Simulation summary

Pt₃Cu₄ [R3m] by DFT (LDA) => electronic DOS in a window of about ±0.2 eV centered on the Fermi energy 0.506 states/eV per atom
Zr2PdSi2 [P4/mbm] by DFT-PBEsol => electronic DOS in a window of about ±0.2 eV centered on the Fermi energy 0.419 states/eV per atom
Zr₂TiCN₂ [P3m1], +2.4% shear strain between [0001] and [1-100] by DFT-PBEsol => electronic DOS in a window of about ±0.2 eV centered on the Fermi energy 0.321 states/eV per atom, strain energy E_s 3.992 meV per atom, shear stress 4.644 GPa
TiTa₂Al₂ [P4/mbm], on the lattice of TiMo2Al2 by optB88-vdW => electronic DOS in a window of about ±0.2 eV centered on the Fermi energy 0.661 states/eV per atom
NiBiNO [P4/nmm], at 3 GPa by N12 => electronic DOS in a window of about ±0.2 eV centered on the Fermi energy 0.245 states/eV per atom
In₃Sb₂As [I4/mmm], -0.8% uniaxial strain along [110] by hybrid DFT (HSE06) => electronic DOS in a window of about ±0.2 eV centered on the Fermi energy 0.487 states/eV per atom
IrRh₆Cd [P4/mmm], on the lattice of IrRh6Zn by DFT (LDA) (remark: doubtful: the average over energy may be far from the value at the Fermi level itself, and can even change the other way) => electronic DOS in a window of about ±0.2 eV centered on the Fermi energy 1.026 states/eV per atom
Y₂Au₅P₂ [P4/mmm] by r2SCAN+rVV10 => electronic DOS in a window of about ±0.2 eV centered on the Fermi energy 0.426 states/eV per atom
BaEuCu₂Se₂F₂ [P4mm], +2% biaxial strain in the (001) plane by DFT-PBEsol => electronic DOS in a window of about ±0.2 eV centered on the Fermi energy 1.027 states/eV per atom, spin polarisation of the electronic states near the Fermi level 98.93 %, maximum local spin moment 6.627 μ_B, strain energy E_s 3.671 meV per atom, direction-averaged in-plane stress σ_ip (positive for tension) 1.687 GPa
CrPd₃ [I4/mmm], at 10 GPa by r2SCAN+SOC => electronic DOS in a window of about ±0.2 eV centered on the Fermi energy 1.151 states/eV per atom, maximum local spin moment 3.410 μ_B, maximum absolute local orbital moment 0.034 μ_B
Y₃C [R3̄m], at 0.5 GPa by optB88-vdW => electronic DOS in a window of about ±0.2 eV centered on the Fermi energy 1.099 states/eV per atom, Fermi velocity averaged over the Fermi surface 1.897 10⁵ m/s
Ti₂IrSi₂ [P4/mbm] by DFT (r2SCAN) => electronic DOS in a window of about ±0.2 eV centered on the Fermi energy 0.468 states/eV per atom